compound; symmetry; theory; bulk modulus [GPa]
Nd6Si4S17; P-1; r2SCAN meta-GGA; 52